First-principles data

The (313) surface of Pd6PtAu2Cd9 (Cmmm) was studied in r2SCAN meta-GGA, where its surface energy equals 1.0 J m-2.
Within r2SCAN meta-GGA, the (20-3) surface of Mg2Zr3N5 (C2/m) is found to have a surface energy of 1.3 J m-2.
BaIn2SiSe2S4 (P31) was studied in HSE06+D3, where its E_form equals -1.1 eV atom⁻¹.
Within r2SCAN meta-GGA, Ti12Co14Al33 (No. 166) is found to have a bulk modulus B of 150 GPa.